Simulation summary

formula; space group; theory; calculated band gap [eV]
Rh2CoNi5Ag4; P1; DFT-HSE06; 0.0